With WC, we obtain for InGaPSb (R3m) (+3.6% uniaxial strain along [0001], other dimensions held) a density of states within about 0.2 eV of the Fermi level of 0.102 states/eV per atom, an energy relative to the unstrained cell of 11.62 meV/atom and a uniaxial stress, positive in tension of 3.584 GPa.

Calculations on IrCu$_{2}$Zn (I4/mmm) (on the lattice of IrRh2Zn) with LAK yield a density of states within about 0.2 eV of the Fermi level of 0.583 states/eV per atom and a mean Fermi velocity of 4.189 10⁵ m/s.

With PBEsol+SOC, we obtain for TiTaGaC (P-3m1) (on the lattice of HfTaGaC) a density of states within about 0.2 eV of the Fermi level of 0.348 states/eV per atom.

Calculations on Pd$_{7}$Pb (I4/mmm) with r²SCAN yield a density of states within about 0.2 eV of the Fermi level of 1.171 states/eV per atom.

Calculations on Rh$_{5}$Ni (P4/mmm) (+2% uniaxial strain along [001]) with AM05 yield a density of states within about 0.2 eV of the Fermi level of 1.486 states/eV per atom, an energy relative to the unstrained cell of 4.317 meV/atom and a uniaxial stress, positive in tension of 5.260 GPa.

Calculations on Ba$_{2}$NiCu (Amm2) with AM05 yield a density of states within about 0.2 eV of the Fermi level of 0.860 states/eV per atom and a mean Fermi velocity of 2.995 10⁵ m/s.

With r²SCAN, we obtain for ordered Sn$_{2.5}$Si$_{1.5}$Pb (R3m) a density of states within about 0.2 eV of the Fermi level of 0.325 states/eV per atom.

Calculations on Ta3W2Ti (P4/mmm) with LDA (VWN) yield a density of states within about 0.2 eV of the Fermi level of 1.163 states/eV per atom.

Experiment gives unstrained YNiO3 (phase not stated) an ordered moment of 1.4 μB (for Ni, Ni2+ site, expanded octahedra, neutron diffraction). With r²SCAN, we obtain for YNiO$_{3}$ (R-3c) (on the lattice of LaNiO3) a density of states within about 0.2 eV of the Fermi level of 0.124 states/eV per atom, a spin polarisation near the Fermi level of 100 % and a largest spin moment on one atom of 1.002 μB.

With HSE06+D3(BJ), we obtain for As$_{5}$P$_{3}$ (P3m1) (+3% uniaxial strain along [11-20], other dimensions held) a density of states within about 0.2 eV of the Fermi level of 0.128 states/eV per atom, an energy relative to the unstrained cell of 8.514 meV/atom and a uniaxial stress, positive in tension of 4.103 GPa.

With GGA-PBEsol, we obtain for V$_{3}$Nb (P4/mmm) a density of states within about 0.2 eV of the Fermi level of 1.749 states/eV per atom, a mean Fermi velocity of 3.480 10⁵ m/s, a Drude plasma energy (mean over directions) of 7.551 eV, a Drude plasma energy (in the basal plane) of 7.516 eV, a Drude plasma energy (along c) of 7.622 eV and a resistivity times mean free path, ρλ (mean over directions) of 3.860 10⁻¹⁶ Ω m².

With r²SCAN, we obtain for Zr$_{3}$Nb$_{3}$N$_{4}$ (R32) (on the lattice of Zr3Mo3N4) a density of states within about 0.2 eV of the Fermi level of 0.498 states/eV per atom.

With r²SCAN, we obtain for NbZr2TiN2 (Amm2) a density of states within about 0.2 eV of the Fermi level of 0.436 states/eV per atom, a Drude plasma energy (mean over directions) of 3.619 eV and a resistivity times mean free path, ρλ (mean over directions) of 16.06 10⁻¹⁶ Ω m².

With mBEEF, we obtain for ScPt2Ga (P63/mmc) a density of states within about 0.2 eV of the Fermi level of 0.551 states/eV per atom.

With revTPSS, we obtain for AgLaY (Cmcm) (on the lattice of MgLaY) a density of states within about 0.2 eV of the Fermi level of 1.285 states/eV per atom.

Calculations on ordered MnIn$_{0.5}$Ga$_{0.5}$ (P4/mmm) with GGA-PBEsol yield a density of states within about 0.2 eV of the Fermi level of 0.453 states/eV per atom, a mean Fermi velocity of 4.143 10⁵ m/s, a spin polarisation near the Fermi level of -22.97 % and a largest spin moment on one atom of 2.549 μB.

With HSE, we obtain for MoC (Cmcm) a density of states within about 0.2 eV of the Fermi level of 0.382 states/eV per atom and a mean Fermi velocity of 7.338 10⁵ m/s.

Calculations on NbO (P-6m2) with GGA-PBEsol yield a density of states within about 0.2 eV of the Fermi level of 0.522 states/eV per atom and a mean Fermi velocity of 6.212 10⁵ m/s.

Calculations on MgScCu$_{2}$ (Fm-3m) (-1% biaxial strain in the (111) plane) with OFR2 yield a density of states within about 0.2 eV of the Fermi level of 0.641 states/eV per atom, a mean Fermi velocity of 5.177 10⁵ m/s, an energy relative to the unstrained cell of 2.346 meV/atom and a mean in-plane stress, positive in tension of -1.961 GPa.

Calculations on CdY$_{3}$N (Pm-3m) with LDA yield a density of states within about 0.2 eV of the Fermi level of 0.785 states/eV per atom.

With SCAN+rVV10, we obtain for ZrPdGe (P-6m2) a density of states within about 0.2 eV of the Fermi level of 0.376 states/eV per atom and a mean Fermi velocity of 5.340 10⁵ m/s.

With LDA (VWN), we obtain for SbSO (I4/mmm) a density of states within about 0.2 eV of the Fermi level of 0.109 states/eV per atom.

With optB88-vdW, we obtain for La$_{2}$Rh (R-3m) a density of states within about 0.2 eV of the Fermi level of 1.089 states/eV per atom and a mean Fermi velocity of 3.459 10⁵ m/s.

Calculations on Ta$_{2}$WReP$_{4}$ (P-6m2) with r²SCAN yield a density of states within about 0.2 eV of the Fermi level of 0.443 states/eV per atom.

Calculations on ScRu2P2 (I4/mmm) with HSE yield a density of states within about 0.2 eV of the Fermi level of 0.299 states/eV per atom.

With LDA (VWN), we obtain for hexagonal VSi$_{2}$ (+1.5% shear strain between [11-20] and [1-100]) a density of states within about 0.2 eV of the Fermi level of 0.583 states/eV per atom.

With SOGGA11, we obtain for ReMoB$_{2}$ (Amm2) (on the lattice of ReCrB2) a density of states within about 0.2 eV of the Fermi level of 0.426 states/eV per atom and a mean Fermi velocity of 6.389 10⁵ m/s.

With LDA, we obtain for V$_{2}$H (C222) a density of states within about 0.2 eV of the Fermi level of 0.639 states/eV per atom and a mean Fermi velocity of 3.625 10⁵ m/s.

Calculations on Rh3AgGa2 (P2/m) with r2SCAN+SOC yield a density of states within about 0.2 eV of the Fermi level of 0.517 states/eV per atom.

With r2SCAN+rVV10, we obtain for Mo$_{2}$CoB$_{2}$ (Immm) a density of states within about 0.2 eV of the Fermi level of 0.517 states/eV per atom.

With HISS, we obtain for Pd$_{2}$AgSb (Fm-3m) a density of states within about 0.2 eV of the Fermi level of 0.320 states/eV per atom and a mean Fermi velocity of 10.14 10⁵ m/s.

Calculations on La$_{3}$MnSb (P4mm) with HISS yield a density of states within about 0.2 eV of the Fermi level of 0.413 states/eV per atom.